We ran r2SCAN meta-GGA on the (151) surface of MnNi3Ga (Cmmm) and found that its electron work function is 4.79 eV.
When AlCdLi2 (Pmma) is calculated with r2SCAN meta-GGA, the bulk elastic modulus is 44 GPa.
We ran Boltzmann equation in r2SCAN on AlSr3O4F (I4/mcm) and found that its off-diagonal fraction κ_OD/κ_L at room temperature (BTE, r2SCAN) is 26.02 %, its ratio of κ_L in the most conductive direction to that in the least conductive at room temperature (Boltzmann transport, r²SCAN) is 1.12, its r2SCAN BTE phonon thermal conductivity κ_ph in the direction of poorest heat conduction at room temperature is 1.74 W/mK, its mean relative phonon linewidth at room temperature (BTE, r2SCAN) is 5.35 % and its r2SCAN direction-averaged lattice thermal conductivity κ_L at room temperature is 1.87 W/mK.
When BaSrZnWO6 (F-43m) is calculated with r2SCAN meta-GGA, the enthalpy of formation is -2.70 eV per atom.
We ran ensemble Monte Carlo (on r2SCAN's valleys corrected by HSE06) on K2PdP2 (Cmcm) and found that its electron drift mobility in the field direction from Monte Carlo simulation is 8 cm²/(V s), its electron ⟨E⟩ at 100 kV/cm is 0.041 eV, its mean electron velocity over the first 50 nm of travel (E = 100 kV/cm) is 0.08 10⁷ cm/s and its electron v_d (100 kV/cm) is 0.08 10⁷ cm/s.
We ran r2SCAN+rVV10 on beta-NbON and found that its total magnetic moment per atom is 0.00 μB per atom.
We ran r2SCAN meta-GGA on Y2MgPd2 (P4/mbm) and found that its bulk elastic modulus is 81 GPa.
We ran r2SCAN meta-GGA on La2SeS2 (P-3m1) and found that its high-frequency dielectric constant is 6.33, its frequency of the lowest Γ-point optical mode is 77 cm-1 and its ω_max(Γ) with LO–TO splitting is 312 cm-1.
We ran r2SCAN with the gap of G0W0 from r2SCAN, with independent particles on Bi3SbO7 (P-1) (gap: G0W0) and found that its largest principal value of the long-wavelength refractive index n_∞ is 2.23 and its single-oscillator energy E_0 is 7.9 eV.
We ran r2SCAN meta-GGA on Ti3Zn3O (Fd-3m) and found that its enthalpy of formation is -1.03 eV per atom.
We ran r2SCAN, of the electrons alone, at long wavelengths on CaInO4B (Pnma) and found that its optical anisotropy Δn is 0.047 and its refractive index n is 1.812.
We ran r2SCAN meta-GGA on SnZnTl2Te4 (I-42m) and found that its mass per unit volume is 6.99 g/cm³, its energy above the convex hull of competing phases is 4 meV atom⁻¹ and its cohesive energy per atom is 2.63 eV per atom.
We ran HSE06 hybrid DFT on NiMg3O4 (Pm-3m) and found that its total magnetic moment per atom is 0.00 μB per atom.
When BeZnSi2N4 (I-4) is calculated with Boltzmann equation in r2SCAN, the off-diagonal fraction κ_OD/κ_L at room temperature (BTE, r2SCAN) is 0.23 %, the κ_ph anisotropy (most conductive over least conductive direction) at room temperature in r2SCAN is 1.25, the minimum over directions of the r2SCAN lattice thermal conductivity (LTC) at room temperature is 48.91 W/mK, the mean fractional phonon linewidth ⟨Γ/ω⟩ at room temperature from r²SCAN is 0.4 % and the lattice thermal conductivity (κ_xx + κ_yy + κ_zz)/3 at room temperature (r2SCAN, BTE) is 53.07 W/mK.
We ran DFT (PBEsol) on Fe2Ge (P-62m) and found that its average phonon-limited current spin polarization is 86 %, its maximum spin polarization of the phonon-limited current over all directions is 88 %, its absolute value of the average spin polarisation of the phonon-limited current is 86 % and its phonon-limited electrical resistivity at room temperature in the lowest-resistivity direction is 18.09 μΩ cm.
We ran r2SCAN meta-GGA on a Fe17Mn12(110) slab (I-43m) and found that its surface energy per unit area is 2.07 J m-2.